With MACE-MPA-0 (machine-learned potential), we obtain for Pt6Cu2Zn (Fmmm) an enthalpy of formation of -0.2 eV per atom.
With rVV10, we obtain for a two-dimensional (2D) nanosheet of phosphonium bromide (P4/nmm) (layer count 1) a CBM depth below vacuum of 2.3 eV.